At the r2SCAN+rVV10 level, the band of the free N-H stretch of weakly hydrogen-bonded NH2 bonded to Si (one mode per cell) at the reacting site after the step N-HfCl3* + NH3 → N-HfCl2(NH2)* + HCl (earlier: HfCl4 binds at N-H and loses Cl as HCl) on β-Si3N4(0001) surface terminated with 6.0 NH2 and 6.0 NH per nm² (1.5 nm² supercell) (remark: such values missed their lab check in r2SCAN+rVV10; the product may have lower forms; rough for a hydrogen-bonded group) shows a Morse-corrected vibrational frequency of 3391 1/cm.